DFT results

## MgZn$_{5}$Se$_{6}$ [P3m1, No. 156]
r2SCAN0 results
calculated minimum direct energy gap: 3.555 eV

## Na$_{2}$YBiTe$_{4}$ [P2/m, No. 10], biaxially strained by +2% in the (100) plane, cell otherwise fixed
GW (G₀W₀@r2SCAN) results
calculated minimum direct energy gap: 2.228 eV

## MgAgVO$_{4}$ [I-4, No. 82]
DD-RSH-CAM results
calculated minimum direct energy gap: 5.773 eV

## HgBe$_{3}$S$_{2}$Se$_{2}$ [Pmm2, No. 25], +1.6% equibiaxial strain in (001)
DFT-PBEsol results
calculated minimum direct energy gap: 1.538 eV

## ordered ZrGe$_{0.5}$Si$_{0.5}$O$_{4}$ [I-4, No. 82]
hybrid DFT (HSE06) results
calculated minimum direct energy gap: 6.110 eV

## Li2O [Pnma]
DFT-PBEsol results
calculated minimum direct energy gap: 5.662 eV

## rock-salt InN [Fm-3m], -0.5% uniaxial strain along [111]
DFT-PBEsol results
remark: doubtful: the gap is so narrow that the bands may be crossed or inverted
calculated minimum direct energy gap: 0.909 eV
measured: unstrained InN (P63mc): band gap 0.7 eV (approximate)

## BaC$_{2}$ [C2/c, No. 15]
GLLB-SC results
calculated minimum direct energy gap: 4.367 eV

## CsRbSn2O3 [R-3m], -2.4% biaxial strain in the (10-10) plane, other dimensions held
hybrid DFT (HSE06) results
calculated minimum direct energy gap: 1.695 eV
E(ε) − E(0): 5.567 meV atom⁻¹
mean in-plane stress (negative in compression): -1.544 GPa

## SrV$_{2}$O$_{6}$ [C2/m, No. 12], biaxially strained by +2.4% in the (010) plane, cell otherwise fixed
r2SCAN+D3(BJ) results
calculated minimum direct energy gap: 3.059 eV

## wolframite InTaO4 [P2/c]
GW (G₀W₀@r2SCAN) results
calculated minimum direct energy gap: 5.638 eV

## Li$_{2}$GeMoN$_{4}$ [I-4, No. 82], biaxially strained by +2% in the (001) plane, cell otherwise fixed
hybrid DFT (HSE06) results
calculated minimum direct energy gap: 2.855 eV
E(ε) − E(0): 5.057 meV atom⁻¹
mean in-plane stress (negative in compression): 3.287 GPa

## LaPO$_{3}$ [R3m, No. 160]
hybrid DFT (HSE06) results
calculated minimum direct energy gap: 5.033 eV

## CuAgAl$_{2}$C$_{2}$O$_{2}$Cl$_{8}$ [P1, No. 1], +1.5% uniaxial deformation along [010], cell otherwise fixed
DD-RSH-CAM results
calculated minimum direct energy gap: 8.438 eV

## ordered MgSn$_{0.5}$Si$_{0.5}$N$_{2}$ [I-42m, No. 121], pressure: 10 GPa
DFT (r2SCAN) results
calculated minimum direct energy gap: 2.749 eV

## Al3P2As [I-4m2], at 1 GPa
DD-RSH-CAM results
calculated minimum direct energy gap: 2.680 eV

## ordered In$_{0.4}$Ga$_{0.6}$P$_{0.8}$As$_{0.2}$ [R3m, No. 160]
HSE12s results
calculated minimum direct energy gap: 1.091 eV
hole eff. mass (directional harmonic avg.): 0.248 m_0

## ordered SiZr$_{0.5}$Ti$_{0.5}$O$_{4}$ [Cmm2, No. 35]
DFT (r2SCAN) results
calculated minimum direct energy gap: 2.249 eV

## RbTlInNbTe$_{4}$ [I222, No. 23]
LAK results
calculated minimum direct energy gap: 1.309 eV

## Cs$_{2}$PtF$_{4}$Cl$_{2}$ [I4/mmm, No. 139], -1% [001] uniaxial strain
WC results
calculated minimum direct energy gap: 1.720 eV

## ScHAt2 [P63/mmc], on the lattice of YHAt2
DSH results
calculated minimum direct energy gap: 3.133 eV

## ordered Cs$_{0.5}$Rb$_{0.5}$AuTeSe$_{2}$ [C2, No. 5]
SCAN results
calculated minimum direct energy gap: 1.481 eV

## Cu$_{3}$AgCl$_{4}$ [I-42m, No. 121], -0.8% equibiaxial strain in (001)
evGW@r2SCAN results
calculated minimum direct energy gap: 2.192 eV

## Cd$_{4}$Zn$_{3}$Se$_{7}$ [R3m, No. 160]
revPBE0+SOC results
calculated minimum direct energy gap: 2.224 eV